{"compound": "tetragonal Sr2Pd4ZnPb3", "space_group": "P-4m2", "method": "DFT-PBEsol", "remark": "without LO-TO splitting", "top optical phonon [cm⁻¹]": 181}